Formula  Case  Method  Remark  Excess s-electron population in the atomic sphere over that of the same atom in the absence of the defect
a-Ga-Zn-O (cation ratio Ga:Zn = 2:1)  Ga atom (with a share of the trapped electrons; neighbours O at 1.87, 1.89 and 1.90 Å; nearest metal Ga at 2.63 Å; 1.45 Å from the defect) at an O vacancy (charge 0; the missing O was bonded to 3 Ga; nearest metals Ga at 1.4 Å, Ga at 1.6 Å, Ga at 2.0 Å, Zn at 3.4 Å and Ga at 3.5 Å)  DFT (r2SCAN)  a learned potential made the glass  0.07